Computed values

## rhombohedral Bi2GeSe4 in R-3m, rhombohedral
r2SCAN+rVV10 results
distance to the next valence band: 0.72 eV